DFT results

According to r²SCAN+rVV10, the reaction Ti-O + HF → Ti-F + H-O of one molecule with one Ti-O bond in vitreous SrTiO3 (after reaction, typical Ti–O bond of 1.78 Å (attacked Ti: 4 O, leaving O: 1 Ti, 3 Sr at 99°, 108°, 133° to the bond)) (remark: a learned potential made the glass; other bonds change too; the molecule splits at another bond first; the attacked bond doesn't fully break) has an attacked-Ti Bader charge of 2.19 e, an AIM charge on the departing oxygen atom of -1.35 e, a net Bader charge on the reacting molecule's F of -0.85 e and a Bader charge of the transferred hydrogen of 0.62 e.